Calculated properties

With HSE06+D3, we obtain for zincblende AsIn (F-43m) a magnetization M of 0.00 Bohr magnetons per atom.
With r²SCAN+rVV10, we obtain for LiCu2Bi8Sb (P3m1) a magnetization M of 0.00 Bohr magnetons per atom.
Calculations on monoclinic Au₂BiSbTe₂ (Cc) with r²SCAN+rVV10 yield a magnetization M of 0.00 Bohr magnetons per atom.
Calculations on Si3BC3P (R3m) with r²SCAN+rVV10 yield a magnetization M of 0.00 Bohr magnetons per atom.